[r2SCAN] Sn4Pt3IrLa2 (P-4m2): unscreened free-carrier plasma energy ħω_p = 3.89 eV, minimum unscreened plasma energy over polarizations = 2.32 eV, lowest bulk plasmon energy = 12.53 eV, negative of the ratio of the real to the imaginary part of the permittivity at 633 nm = 0.01, percentage of solar radiation absorbed by an opaque slab = 45 %, daylight transmittance of a 10 nm film = 31 %
[r2SCAN] Np2Ce2S7 (Imm2): computed electronic band gap Eg with SOC included = 0.00 eV
[r²SCAN+rVV10] SrRhSb2 (Cmcm): imaginary dielectric function ε2 (interband only) at 0.5 eV = 61, imaginary dielectric function ε2 (interband only) at 0.75 eV = 36, imaginary dielectric function ε2 (interband only) at 1 eV = 24, imaginary dielectric function ε2 (interband only) at 1.25 eV = 15, imaginary dielectric function ε2 (interband only) at 1.5 eV = 14, imaginary dielectric function ε2 (interband only) at 2 eV = 14
[r2SCAN] RuV2 (I4/mmm): bulk modulus = 253 GPa
[r2SCAN] Cu4Y3La (P4/mmm): La 5d PDOS at EF (states/eV/La atom) = 0.79, La 4f PDOS at EF (states/eV/La atom) = 0.12, Y 4d PDOS at EF (states/eV/Y atom) = 0.74, Cu 3d PDOS at EF (states/eV/Cu atom) = 0.094
[r2SCAN] Ga7Ni2Y2Ge (I4mm): position of the reflectivity dip = 440 nm, minimum reflectance of the dip = 55 %
[r²SCAN+rVV10] Tl2RbCsI8 (I-4): mean atoms-in-molecules (AIM) basin volume for Cs = 38.8 Å3, mean atoms-in-molecules (AIM) basin volume for Rb = 30.1 Å3, mean atoms-in-molecules (AIM) basin volume for Tl = 25.5 Å3, mean atoms-in-molecules (AIM) basin volume for I = 53.9 Å3
[r2SCAN] ZnIr4 (I4/m): resistivity–mean free path product along the worst axis = 17.8 ×10⁻¹⁶ Ω m²
[r2SCAN] CoMnY2Si2C (Cm): elastic stiffness constant C11 = 228 GPa, elastic stiffness constant C12 = 54.6 GPa, elastic stiffness constant C13 = 41.7 GPa, elastic stiffness constant C22 = 232 GPa, elastic stiffness constant C23 = 91.5 GPa, elastic stiffness constant C33 = 195 GPa
[r2SCAN] Al8Pt3Ca3 (C2/m) (remark: metallic, and in good metals electrons carry most of the heat): Pugh's ratio B/G = 2.04, longitudinal wave velocity = 5.14 km s⁻¹, transverse sound velocity = 2.80 km s⁻¹, vm = 3.12 km s⁻¹, Debye temperature (ΘD) = 351 K, κ_min = 0.85 W/m·K
[r²SCAN+rVV10] C9H10CuN6O (P-1): Vzz(Cu) = -6.03 ×10²¹ V/m², electric field gradient asymmetry η at the copper nucleus = 0.40, magnitude of the Cu quadrupole coupling constant = 32.1 MHz, highest NQR transition frequency for Cu = 16.5 MHz, Vzz(O) = 10.6 ×10²¹ V/m², electric field gradient asymmetry η at the oxygen nucleus = 0.70
[r2SCAN] TaPt8Zn2 (C2/m): optical reflectivity R at 450 nm = 58 %, optical reflectivity R at 550 nm = 58 %, optical reflectivity R at 633 nm = 59 %, optical reflectivity R at 650 nm = 59 %
[r2SCAN] Al4Zn2Sr3 (C2/m): unscreened free-carrier plasma energy ħω_p = 3.15 eV, minimum unscreened plasma energy over polarizations = 2.31 eV, lowest bulk plasmon energy = 11.45 eV, negative of the ratio of the real to the imaginary part of the permittivity at 633 nm = 0.15, percentage of solar radiation absorbed by an opaque slab = 43 %, daylight transmittance of a 10 nm film = 28 %
[r2SCAN] Sn2Sc6B (Fm-3m): average on-site plus induced spin moment μs per Sc = 0.39 μB, average on-site plus induced spin moment μs per B = 0.09 μB
[HSE06] VSn2KBr8 (P-1): magnitude of the largest V magnetic moment within atomic spheres = 1.84 μB
[HSE06] NaCa3IrO6 (R-3c): magnitude of the largest Ir magnetic moment within atomic spheres = 0.89 μB, magnitude of the largest O magnetic moment within atomic spheres = 0.17 μB